Simulation summary

With r²SCAN+rVV10, we obtain for initially bare amorphous HfO2, after replacing 5.0 O per nm² by 2 F each (1.20 nm² cell) (remark: a rebuilt layer, which a real surface needn't reach; one patch of a glass that a learned potential made) an average Bader charge, before surface modification, on surface Hf atoms that receive 2 added F of 2.67 e, an avg. Bader partial charge, surface Hf carrying 2 added F, after modification of 2.77 e, an average initial length of the Hf–O back bonds left unbroken by the modification, for surface Hf atoms that bond to 2 added F of 2.162 Å and an avg. Hf-O back bond length, modified surface, intact bonds, surface Hf with 2 added F of 2.144 Å.